PBEsol gives grain boundary diffusion of Ni along the Σ5 (210)[001] symmetric tilt grain boundary in fcc Cu (remark: the same calculation in r2SCAN missed its lab check; may depend on the cell's width) an activation energy including any defect formation (along [001]) of 0.93 eV, an activation energy in the easiest direction minus the bulk's of -1.46 eV and an activation energy in the easiest direction minus the bulk's, plus the segregation energy of -1.45 eV.